{"compound": "tantalum arsenide", "space_group": "P63/mmc", "method": "MACE-MPA-0 (machine-learned potential)", "bulk modulus B_0 [GPa]": 226}
{"compound": "ordered TiGa0.5Al0.5", "space_group": "Cmmm", "method": "PET-OMat-S (machine-learned potential)", "bulk modulus B_0 [GPa]": 109}
{"compound": "fluorite-type AuGa2", "method": "GGA-PBEsol", "bulk modulus B_0 [GPa]": 87}
{"compound": "Au4InAgSn6", "space_group": "P3m1", "method": "PET-OMat-S (machine-learned potential)", "bulk modulus B_0 [GPa]": 58}